Hf2ZrSnSe8 (P2/m)
functional: r2SCAN-L
electronic density of states near the Fermi level (within about 0.4 eV): 0.193 states/eV per atom

Sr2ZnPAs (P2_1/m)
functional: SOGGA
hole effective mass mh* harmonically averaged over directions: 0.131 m₀

BaCoS2O8 (C2/m), neutral Co self-interstitial, 36-atom host supercell
functional: DFT-r2SCAN
cell spin magnetic moment: 10 Bohr magnetons
maximum site-projected spin moment: 2.384 Bohr magnetons

Rh2Pt7 (P-31m), (10-10) surface plane, t_film = 16.5 Å
functional: v2-sregTM
electronic density of states near the Fermi level (within about 0.2 eV): 1.867 states/eV per atom